Computed values

Task: estimate the RPBE result for a 3-atom Sb cluster on TiN(111), with a full layer of F in the places of the next N (lowest form found, unreacted with the surface) (remark: the same calculation in r2SCAN+rVV10 missed its lab check; an idealized termination).
Answer: E$_{bind}$ per atom, free-atom reference (positive = stable) 1.65 eV

Task: estimate the rev-vdW-DF2 result for Pt_4 cluster on the hydroxylated ($\bar{1}$11) surface of monoclinic HfO$_{2}$ with 2.3 nm⁻² terminal OH and 2.3 nm⁻² bridging OH (lowest form found, unreacted with the surface) (remark: the same calculation in r2SCAN+rVV10 missed its lab check; the program warned about an electronic state).
Answer: E$_{bind}$ per atom, free-atom reference (positive = stable) 4.14 eV

Q: What does HSE06+D3(BJ)//r2SCAN+rVV10 give for a 4-atom Ta cluster on monolayer MoTe2 (lowest form found, unreacted with the surface) (remark: the same calculation in r2SCAN+rVV10 missed its lab check)?
A: The E$_{bind}$ per atom, free-atom reference (positive = stable) is 5.04 eV and the dissociation energy into adsorbed 2-atom and 2-atom clusters is 5.59 eV.

Q: What does DFT-PBEsol give for a 2-atom platinum cluster supported on monolayer PtSe$_{2}$ in the 1T phase (lowest form found, unreacted with the surface) (remark: the same calculation in r2SCAN+rVV10 missed its lab check; rests on an intact structure that is metastable against reacting with the surface; the program warned about an electronic state)?
A: The E$_{bind}$ per atom, free-atom reference (positive = stable) is 3.99 eV.

Q: What does rev-vdW-DF2 give for Nb_2 cluster on graphene (lowest form found, unreacted with the surface) (remark: the same calculation in r2SCAN+rVV10 missed its lab check; the program warned about an electronic state)?
A: The E$_{bind}$ per atom, free-atom reference (positive = stable) is 3.26 eV.

Task: estimate the rev-vdW-DF2 result for Mn5 supported on trimethylsilylated α-cristobalite SiO$_{2}$(101) with OSiMe3 and OH surface densities of 2.4 and 2.4 nm⁻², respectively (lowest form found, unreacted with the surface) (remark: the same calculation in r2SCAN+rVV10 missed its lab check; may include a change of the surface itself; an atom lies within the surface; rests on an intact structure that is metastable against reacting with the surface).
Answer: E$_{bind}$ per atom, free-atom reference (positive = stable) 1.43 eV and dissociation energy into adsorbed 3-atom and 2-atom clusters 3.06 eV

Task: estimate the r2SCAN+rVV10 result for Bi_2 cluster on the bare buckled-dimer Ge(100) surface in its p(2×2) cell (lowest form found, unreacted with the surface) (remark: this method missed its lab check).
Answer: E$_{bind}$ per atom, free-atom reference (positive = stable) 2.99 eV

Task: estimate the rev-vdW-DF2 result for a 2-atom Nb cluster adsorbed on Si(111) whose top Si atoms each carry one CH$_{3}$ (lowest form found, unreacted with the surface) (remark: the same calculation in r2SCAN+rVV10 missed its lab check; rests on an intact structure that is metastable against reacting with the surface; the program warned about an electronic state).
Answer: E$_{bind}$ per atom, free-atom reference (positive = stable) 2.78 eV

Task: estimate the DFT-PBEsol result for a cluster of 6 Sn atoms on the bare TiC(100) surface (lowest form found, unreacted with the surface) (remark: the same calculation in r2SCAN+rVV10 missed its lab check; a larger cell may hold a lower, longer shape; the program warned about an electronic state).
Answer: E$_{bind}$ per atom, free-atom reference (positive = stable) 3.98 eV

Task: estimate the HSE06+D3(BJ)//r2SCAN+rVV10 result for the Pd cluster of 4 atoms on β-Si$_{3}$N$_{4}$(10$\bar{1}$0) carrying 4.5 NH$_{2}$/nm² and 4.5 NH/nm² (lowest form found, unreacted with the surface) (remark: the same calculation in r2SCAN+rVV10 missed its lab check).
Answer: E$_{bind}$ per atom, free-atom reference (positive = stable) 2.16 eV and dissociation energy into adsorbed 2-atom and 2-atom clusters 1.73 eV

Task: estimate the DFT-PBEsol result for a supported Nb_3 cluster on Ru(0001) with a quarter-monolayer (2×2) adlayer of hcp-site O (lowest form found, including any reaction with the surface) (remark: the same calculation in r2SCAN+rVV10 missed its lab check; it reacts with the surface, and a lower structure may well be missing; a larger cell may hold a lower, longer shape; the program warned about an electronic state).
Answer: E$_{bind}$ per atom, free-atom reference (positive = stable) 9.03 eV

Task: estimate the DFT-PBEsol result for a 5-atom Nb cluster on bare GaN(10-10) (lowest form found, unreacted with the surface) (remark: the same calculation in r2SCAN+rVV10 missed its lab check; a larger cell may hold a lower, longer shape; the program warned about an electronic state).
Answer: E$_{bind}$ per atom, free-atom reference (positive = stable) 6.09 eV

Q: What does DFT-PBEsol give for a cluster of 3 Sn atoms on the bare TaC(100) surface (lowest form found, unreacted with the surface) (remark: the same calculation in r2SCAN+rVV10 missed its lab check; the program warned about an electronic state)?
A: The E$_{bind}$ per atom, free-atom reference (positive = stable) is 3.87 eV.

Q: What does DFT-PBEsol give for Pt_n (n = 2) on O-precovered W(110) (½ ML O in threefold hollows, 2×1 periodicity) (lowest form found, unreacted with the surface) (remark: the same calculation in r2SCAN+rVV10 missed its lab check; rests on an intact structure that is metastable against reacting with the surface; the program warned about an electronic state)?
A: The E$_{bind}$ per atom, free-atom reference (positive = stable) is 6.10 eV.